Computed values

a single Mn adatom at a close-packed step of V(110)
functional: DFT (PBEsol)
remark: the same calculation in r2SCAN+rVV10 missed its lab check on barriers; the program warned about an electronic state; functionals disagree on its spin
Ehrlich-Schwoebel barrier by a hop (descent saddle less terrace saddle): 0.995 eV